DFT results

Ta3Si5C8 (P3m1) | MACE-MPA-0 (machine-learned potential) (remark: without LO-TO splitting) | highest phonon wavenumber at q = 0 (without LO–TO splitting): 741 cm-1
Pb3Pt2 (No. 164) | r2SCAN meta-GGA | density of states within about 0.2 eV of the Fermi energy: 0.425 states/eV per atom
Ga2SiO (No. 122) | DFT (PBEsol) | volume per atom: 16.5 Å³ per atom
InRu2Pa (No. 225) | DFT (PBEsol) | volume per atom: 18.0 Å³ per atom
oxygen (No. 166), under an applied pressure of 1.5 GPa | LC-ωPBE | calculated bandgap: 9.59 eV
SbGa3P2As2 (No. 8) | PBEsol+D3(BJ) (remark: doubtful: it includes the strain energy of another functional's geometry) | E_form: -0.05 eV per atom
AuRb2Cs3SbAs (No. 160) | MS0 | effective mass of electrons: 0.24 m_0
Pt3Pd5V4 (No. 5) | PET-OMat-S (machine-learned potential) | lowest zone-centre optic mode frequency (negative when imaginary): 86.55 cm-1
SnLi2GeTe4 (No. 8) | DFT (PBEsol) | effective mass of electrons: 0.37 m_0
Zn4RbAs3 (No. 123), biaxial ε_∥ = -0.5%, (001) plane | DFT (PBEsol) (remark: without LO-TO splitting) | highest phonon wavenumber at q = 0 (without LO–TO splitting): 228 cm-1
GaIn3As2Sb2 (No. 42), biaxial ε_∥ = +1.5%, (001) plane | DFT-LDA | volume per atom: 29.5 Å³ per atom
AlIn2Se4 (No. 112) | DFT (PBEsol) | volume per atom: 27.7 Å³ per atom